Calculated properties

N on O's site in scheelite-type YVO4 [I41/a] (in the growth that favours it most) was studied in r²SCAN with HSE06 band edges (remark: further charges may be stable), where its E_form at the VBM (q = +3) equals -1.57 eV, its E_form at the VBM (q = +2) equals -0.43 eV, its E_form at the VBM (q = +1) equals 1.14 eV, its E_form at the VBM (q = 0) equals 2.89 eV and its E_form at the VBM (q = -1) equals 5.02 eV.

Within r²SCAN+rVV10, a (100)-oriented surface of C₂H₁₀CdCl₄N₂ [P2₁/c, No. 14] (terminated by half a plane of Cd over Cl, from the bulk band edges) is found to have an electron affinity of 3.6 eV.

Within r²SCAN+U, a (011)-oriented surface of BaNd₂CoO₅ [Immm, No. 71] (terminated by half a plane of Ba over O) (remark: 4f levels left out) is found to have a calculated electronic band gap of the surface of 2.10 eV.

F on S's site in BiCdS2Br [C2/m] (site 4i at 0.36 0 0.95) was studied in r²SCAN with HSE06 band edges, where its ZPL energy for hole capture by the 0 charge state equals 2.20 eV, its dFC (hole capture, initial charge state 0) equals 1.03 eV, its average phonon energy ⟨ħω⟩ for hole trapping at a defect of charge 0 equals 17 meV, its lower-bound estimate of the Huang–Rhys parameter S for hole trapping in charge state 0 equals 59.8, its classical activation barrier to radiationless hole capture at a centre of charge 0 equals 0.33 eV and its free-to-bound emission peak (radiative hole capture, initial q = 0) equals 1.17 eV.

Within PBE0, N on O's site next to Si on Al's site in rhombohedral LaAlO3 [R-3c] is found to have an E_bind for N_O (q = +3) + Si_Al (q = +1) → (N_O–Si_Al) (q = +4) (energy released on pairing) of 0.07 eV, an E_bind for N_O (q = 0) + Si_Al (q = +1) → (N_O–Si_Al) (q = +1) (energy released on pairing) of 0.26 eV and an E_bind for N_O (q = -1) + Si_Al (q = +1) → (N_O–Si_Al) (q = 0) (energy released on pairing) of 0.49 eV.

Within r²SCAN with HSE06 band edges, a Cl dopant on an O site (ClO) in Pb₂O₃ [P2₁/c, No. 14] (site multiplicity 4, Wyckoff letter e, coordinates 0.37 0.13 0.76) is found to have a number of unpaired electrons per defect of charge +1 of 0.00, a number of unpaired electrons per defect of charge 0 of 1 and a number of unpaired electrons per defect of charge -1 of 0.00.

Within r²SCAN+rVV10, a (021)-oriented surface of MnF₅ [Pnma, No. 62] (terminated by half a plane of F over F, 2 F, Mn, 2 F, half a plane of F and F, from the bulk band edges) (remark: The electron affinity lies outside the usual range, so it may be wrong) is found to have an ionization potential of 9.6 eV.

Within r²SCAN, a (001)-oriented surface of K₂PO₃F [Pnma, No. 62] (terminated by K over 2 O) is found to have an outward shift δz of outer K atoms with respect to mid-slab of -0.12 Å.